Calculated properties

* UAl in Cmcm, (130) slab: r2SCAN work function 3.70 eV
* ScV₂Al₄ in I4/mmm, (101) slab: r2SCAN work function 4.61 eV
* HfIrGe in Pnma, (112) slab: r2SCAN work function 4.45 eV
* Ca₂Pd₃Al in R3̄m, (202̄5) slab: r2SCAN work function 3.16 eV
* Sc₆GeSe₅ in C2/m, (131) slab: PBEsol work function 3.28 eV
* LaIrIn₂ in Cmcm, (130) slab: r2SCAN work function 3.79 eV
* Sc₁₂Co₆Al in Im3̄, (301) slab: r2SCAN work function 3.17 eV
* NP-LaPdSn, (210) slab: r2SCAN work function 3.25 eV